DFT results

According to MS-B86bl, CrTi<sub>2</sub>HfC<sub>2</sub>N<sub>2</sub> (space group Cm, no. 8) (2/2 superlattice) (remark: doubtful: it includes the strain energy of another functional's geometry) has a formation energy of -1.00 eV atom⁻¹.
At the DFT-r2SCAN level, Be<sub>4</sub>IrAl (space group F-43m, no. 216) shows a formation energy of -0.64 eV atom⁻¹.
According to PET-OMat-S (machine-learned potential), BaSrNi2Zn2Si2Ge2 (space group P2) (2 + 2 superlattice) has a formation energy of -0.37 eV atom⁻¹.
According to SCAN+rVV10, Ag<sub>4</sub>PtAu (space group P-3m1, no. 164) (1/1 superlattice) (remark: doubtful: it includes the strain energy of another functional's geometry) has a formation energy of -0.03 eV atom⁻¹.
According to BEEF-vdW, In4SeS (space group R3m) (1 + 1 superlattice) (remark: doubtful: it includes the strain energy of another functional's geometry) has a formation energy of -0.31 eV atom⁻¹.
As measured, AlSb (zincblende, F-43m) has a formation enthalpy of -50.2 kJ/mol (300 K). At the PET-OMAD-S (machine-learned potential) level, aluminum antimonide (space group P6<sub>3</sub>/mmc, no. 194) shows a formation energy of 0.02 eV atom⁻¹.
At the DFT-HSE06 level, Ir<sub>2</sub>PtNi (space group I-4m2, no. 119) shows a formation energy of 0.06 eV atom⁻¹.
According to PET-MAD-S 1.6 (machine-learned potential), BaGa<sub>3</sub>Si (space group I4mm, no. 107) has a formation energy of -0.43 eV atom⁻¹.